Computed values

4Hc-TaSe2; r2SCAN+rVV10; ΔHf -0.94 eV/atom
Sn4Pt2Ca in Pnma, No. 62; r²SCAN; avg. Bader vol. (Ca) 14.1 Å^3; avg. Bader vol. (Pt) 25.6 Å^3; avg. Bader vol. (Sn) 22.6 Å^3